DFT results

Compound  Symmetry  System  Method  Remark  Result
manganese palladium sulfide (MnPdS2)  R-3m  -  HSE06  -  density of states within about 0.2 eV of the Fermi energy 0.250 states/eV per atom; spin polarisation in the vicinity of the Fermi level 95.85 %; largest local spin magnetic moment μ_spin 3.713 μB
Y4GeSnSe2  I-4m2  neutral Ge vacancy, 32-atom cell, chemical potentials of the pure elements  mBEEF  doubtful: it includes the strain energy of another functional's geometry  formation energy 2.5 eV
Ir5ZnAl4 intermetallic  P4/mmm  substitutional Ga on the Al site (8-fold site), 1/16 substitution  r2SCAN  -  density of states within about 0.4 eV of the Fermi energy 0.146 states/eV per atom
MoZrCN  P3  neutral Mo vacancy (6-fold site), 36-atom cell, chemical potentials of the pure elements  PBEsol  -  formation energy 2.6 eV
Sc5Sb4S(1 0 0) surface  I4/mmm  thickness t = 6.0 Å  HSE06  -  density of states within about 0.2 eV of the Fermi energy 0.442 states/eV per atom
Pd2PtCu2 intermetallic  Pm  -  EAM (force field)  -  atomic volume 14 Å3/atom
AuAsTe(1 0 0) surface  C2/m  thickness t = 11.9 Å  WC  doubtful  density of states within about 0.2 eV of the Fermi energy 0.413 states/eV per atom
tungsten molybdenum sulfide (W3Mo2S10)  Cm  isolated sheet, 1-layer  r2SCAN+D3(BJ)-ATM  -  EA 4.2 eV
gamma-Ti3O5  -  substitutional Rh on the Ti site (site 1 of 2), 1/12 substitution  r2SCAN  -  substitutional energy 5.2 eV
Fe3Co2 intermetallic  P4/mmm  (1 0 1) slab, thickness t = 11.0 Å  PBEsol  -  specific surface energy 3.1 J m-2
gold tin antimonide (AuSnSb)  P3m1  neutral Au vacancy, supercell of 27 atoms  TM  -  density of states within about 0.4 eV of the Fermi energy 0.533 states/eV per atom
HfTiNi intermetallic  Pnma  -  PBEsol  -  density of states within about 0.4 eV of the Fermi energy 0.986 states/eV per atom